compound & space group & case & method & remark & result & observed \\
\hline
10H-zinc sulfide & - & +0.5% biaxial strain in the (0001) plane & DFT-PBEsol & - & lattice constant a 3.806 Å; lattice constant c 30.86 Å; density 4.178 g/cm³; mean distance to the nearest neighbour 2.323 Å; shortest distance from Zn to its first shell of neighbours 2.321 Å; longest distance from Zn to its first shell of neighbours 2.328 Å & unstrained ZnS (wurtzite 10H, P63mc): a = 3.824, c = 31.2 Å; unstrained ZnS (wurtzite, P63mc): density = 4.1 g/cm³ (300 K) \\
GaIn$_2$P$_3$ & Cm & - & DFT (LDA) & - & hole mass (harmonic mean over directions) 0.149 m_e & - \\
GeHf$_2$ & I4/mcm & -1% biaxial strain in the (001) plane & MACE-MPA-0 (machine-learned potential) & - & energy relative to the unstrained cell 3.440 meV/atom; mean in-plane stress, positive in tension -2.864 GPa & - \\
Al$_9$NbTi$_2$ & C2/m & - & DFT-PBEsol & - & density of states within about 0.4 eV of the Fermi level 0.359 states/eV per atom & - \\
Co$_7$Fe & P4/mmm & - & DFT-PBEsol & - & magnetic moment 1.7 μB per atom & - \\
Ba$_2$O$_6$RuZr & P4/mmm & - & AM05 & not the ground state; doubtful & magnetic moment 0.0 μB per atom & - \\
Ag$_9$GaIn$_2$ & P2/m & - & DFT-PBEsol & - & density of states within about 0.4 eV of the Fermi level 0.307 states/eV per atom & - \\
Mg$_5$O$_7$Zn$_2$ & C2/m & +4.5% uniaxial strain along [010], other dimensions held & rigid-ion Morse (force field) & - & energy relative to the unstrained cell 14.44 meV/atom; uniaxial stress, positive in tension 9.852 GPa & - \\